DFT results

Formula  System  Functional  Result
TS for the homogeneous vapor-phase exchange of ligands that converts MoOCl4 and SiH2Cl2 into MoH(O)Cl3 and SiHCl3  singlet-state reaction  ωB97X-D3(BJ)  magnitude of ν_imag 92 1/cm; r(Mo–Si) for the extra bond linking the two reactants 3.05 Å; bond order (Mayer) of the additional Mo···Si bonding interaction between the reactants 0.23; Σq_Hirshfeld (atoms of reactant 1) 0.08 e
transition state of the gas-phase silylation Al(N(CH3)2)3 + SiH4 → Al(N(CH3)2)2(SiH3) + HN(CH3)2  singlet-state reaction  ωB97X-D3(BJ)  magnitude of ν_imag 1400 1/cm; r(Al–H) for the extra bond linking the two reactants 1.84 Å; bond order (Mayer) of the additional Al···H bonding interaction between the reactants 0.21; Σq_Hirshfeld (atoms of reactant 1) 0.07 e
transition state of the gas-phase silylation Ru(acac)2(CO)2 + Si2H6 → Ru(SiH3)(acac)(CO)2 + SiH3OC(CH3)(CHC(CH3)(O))  singlet path; acac: acetylacetonate  ωB97X-D3(BJ)  magnitude of ν_imag 49 1/cm; r(Ru–Si) for the extra bond linking the two reactants 2.47 Å; bond order (Mayer) of the additional Ru···Si bonding interaction between the reactants 0.65; Σq_Hirshfeld (atoms of reactant 1) 0.06 e
the transition state of the gas-phase ligand exchange HfI4 + SiH2Cl2 → HfClI3 + SiH2ClI  singlet path  ωB97X-D3(BJ)  magnitude of ν_imag 128 1/cm; Σq_Hirshfeld (atoms of reactant 1) 0.03 e